DFT results

trigonal IrAgK₂H₆ (space group P-3m1, no. 164) by GGA-PBEsol -> G_VRH 11.61 GPa, Young's modulus (Voigt–Reuss–Hill average) 30.03 GPa, elastic stiffness constant C11 36.44 GPa, elastic stiffness constant C12 12.08 GPa, elastic stiffness constant C13 0.56 GPa
rhombohedral Ga₂SbSe (space group R-3m, no. 166) by PET-OMat-S (machine-learned potential) -> atomic volume 22.9 Å³/atom
orthorhombic AuCs₂Cl (space group Cmcm, no. 63), ε_biax = +1.2% in the (001) plane by HSE -> computed band gap 0.96 eV
trigonal Sn₂ZrS₃Se₃ (space group P3m1, no. 156), ε_biax = -1% in the (0001) plane by r²SCAN+D3(BJ) (remark: without LO-TO splitting) -> highest optical phonon frequency at Γ 340 cm^-1